Calculated properties

Compound  System  Functional  Remark  Result
Al(111) slab, initially bare, with F surface coverage of 10.9 atoms per square nanometre  removal of one surface atom as AlF3(g), 0.83 nm² supercell  r²SCAN+rVV10  not checked against measurements; a rebuilt layer, which a real surface needn't reach; an upper bound  energy required for removal at the least strongly held site found, any ligands being taken from the surface 2.08 eV
α-cristobalite SiO2(101) with 4.9 single silanols per nm²  N atom (in C6H16MoN3; bonded to H and Mo; accepting an H bond from O) of the adsorbed product of the step O-Mo(NtBu)2(NMe2)* → O-Mo(NtBu)(NMe2)(NH)* + Me2C=CH2 (earlier: Mo(NtBu)2(NMe2)2 binds at O-H and loses NMe2 as HNMe2), coverage 0.61 per nm²  r²SCAN ΔSCF on r²SCAN+rVV10 geometries  its lab check passed, but had no case like this; the product may have lower forms  N 1s BE (vs. E_vac of the adsorbate-free surface, one-point calibration to experiment) 402.86 eV